Computed values

| Crystal | Symmetry | System | Method | Remark | Strain energy E_s [meV per atom] |
|---|---|---|---|---|---|
| CoNiGeSi | P21 | under biaxial strain of -0.5% in the (100) plane | MS2 | doubtful: it includes the strain energy of another functional's geometry | -3.032 |